{"compound": "bare Cu(111) versus amorphous SiO2 with 4.1 OH per nm²", "system": "initial uptake of (cyclopentadienyl)trimethoxohafnium after the inhibitor bis(dimethylamino)dimethylsilane (100 Pa; a layer with a one-molecule gap in each cell wherever it stays), precursor at 10 Pa", "method": "transition-state theory on r2SCAN+rVV10 (no better than guessing on published processes)", "remark": "this method missed its lab check on sticking probabilities; first steps on ideal surfaces, not a film's selectivity; one patch of a glass that a learned potential made; the limits are for a further step that takes 1 s or no time; the slab has a lower form; this approach missed its lab check on selectivity; uptake on SiO2 is rough", "lower bound on log10(r_uptake on Cu(111) / r_uptake on SiO2) at 150 °C": 0.5, "lower bound on log10(r_uptake on Cu(111) / r_uptake on SiO2) at 250 °C": -1.6, "lower bound on log10(r_uptake on Cu(111) / r_uptake on SiO2) at 350 °C": -2.1, "upper limit of log10(R_Cu(111)/R_SiO2) for uptake at 150 °C": 2.0, "upper limit of log10(R_Cu(111)/R_SiO2) for uptake at 250 °C": 2.2, "upper limit of log10(R_Cu(111)/R_SiO2) for uptake at 350 °C": 2.1}